| formula | symmetry | system | method | remark | result |
|---|---|---|---|---|---|
| LiFeSn4 | I4/mcm | - | DFT (PBE) | - | mean atomic volume 21 Å³ per atom |
| Mo2ReS5Se | P3m1 | +3.6% shear strain between [1-100] and [0001] | PBE+D3(BJ) | - | calculated bandgap energy 0.0 eV |
| SnGeS2 | - | sheet | DFT (PBE) | doubtful | CBM depth below vacuum 3.7 eV |
| Cs2MgH2F2 | I4/mmm | +3% uniaxial strain along [001] | GW (G0W0 from PBEsol) | - | calculated smallest direct gap 6.141 eV |